First-principles data

PET-MAD-S 1.6 (machine-learned potential) predicts that InBPAs (Pmm2) (remark: without LO-TO splitting) has a highest zone-center phonon of 619 cm⁻¹.